Calculated properties

Na2TiO3 (space group C2/c) / DFT-HSE06 / theoretical band gap: 5.40 eV
NbV2Si (space group Ama2) / PET-OMat-S (machine-learned potential) / lowest optical phonon at the zone centre (negative if imaginary): 104.2 cm⁻¹
MgZr2Ti (space group P4/mmm) / optB88-vdW / lowest optical phonon at the zone centre (negative if imaginary): 108.0 cm⁻¹
P2Se (space group P21/m), -1.5% biaxial strain parallel to (001) / r2SCAN+D3(BJ) / lowest optical phonon at the zone centre (negative if imaginary): 84.39 cm⁻¹
RhPdZnAl (space group P4mm), -1.5% [110] uniaxial strain / DFT-HSE06 (remark: without LO-TO splitting) / top optical phonon: 338 cm-1
normal spinel MgAl2O4, +2% [110] uniaxial strain / DFT-r2SCAN / density: 3.545 g/cm³ / mean distance to the nearest neighbour: 1.914 Å / shortest distance from O to its first shell of neighbours: 1.907 Å / longest distance from O to its first shell of neighbours: 1.955 Å / mean transverse strain: -0.536 %; vs experimental value: unstrained MgAl2O4 (Fd-3m): density 3.58 g/cm³ (293 K)
ScRuRhGa (space group F-43m) / MS0 / energy of formation: -0.76 eV/atom
Sc2BiAsO6 (space group R3m) / DFT-HSE06 / theoretical smallest direct gap: 4.956 eV
RbNaCdSe2 (space group I-4m2) / TPSS / mean electron mass: 0.20 m_e
TiW4 (space group P-1) / DFT-r2SCAN / density of states within about 0.4 eV of the Fermi level: 0.603 states/eV per atom
ordered Hf0.2Ti0.8S0.8Se1.2 (space group P3m1), -2.4% [1-100] uniaxial strain / rVV10 / lowest optical phonon at the zone centre (negative if imaginary): 14.66 cm⁻¹
Y2ScAg3 (space group P4/mmm) / r2SCAN+SOC / volume: 22.5 Å³/atom
CaZnIn (space group I4/mmm) / DFT (LDA) / energy of formation: -0.34 eV/atom
Al4NP2Bi (space group Pmm2), at the lattice parameters of Ga4NP2Bi / DFT-PBEsol (remark: without LO-TO splitting) / top optical phonon: 472 cm-1
Ti4CuAg (space group P4/mmm), at the lattice parameters of Ti4AuAg / PBEsol+DMFT / largest lasting moment of a d shell in the paramagnet: 0.141 μB / largest instantaneous moment of a d shell: 1.687 μB / mass enhancement of the quasiparticles: 1.167
IrSb2 (space group Fm-3m) / DFT (LDA) / density of states within about 0.2 eV of the Fermi level: 0.476 states/eV per atom / mean Fermi velocity: 7.146 10⁵ m/s